First-principles data

An O atom (bonded to 4 In; 2.67 Å from the defect) at an O vacancy holding one H (charge -1; as H on metal; the missing O was bonded to 2 In and 2 Zn; nearest metals Zn at 2.0 Å, In at 2.0 Å, Zn at 2.2 Å, In at 2.4 Å and Zn at 3.1 Å) in amorphous In-Ga-Zn oxide (In:Ga:Zn = 5:1:6) was studied in DFT-r2SCAN (remark: such values missed their lab check; a learned potential made the glass; it may ionize in a larger cell; metals trap two of the electrons, and in HSE06 such forms are almost never as stable as charge +1), where its quadrupole coupling C_Q of ¹⁷O equals -2.12 MHz and its field-gradient asymmetry η equals 0.10.
An O atom (bonded to 2 In, 1 Ga and 1 Zn; to 2 In and 1 Ga without the defect; 2.66 Å from the defect) at interstitial H (charge -1; as H on metal; nearest metals In at 1.8 Å, In at 3.0 Å, Ga at 3.1 Å, Ga at 3.2 Å and Ga at 3.2 Å) in a-In–Ga–Zn–O with cation ratio In:Ga:Zn = 1:4:1 was studied in LAK on r2SCAN geometries (remark: such values missed their lab check; a learned potential made the glass; usually not the lowest form at this charge; includes a lasting rearrangement of the glass), where its quadrupole coupling C_Q of ¹⁷O equals -2.33 MHz.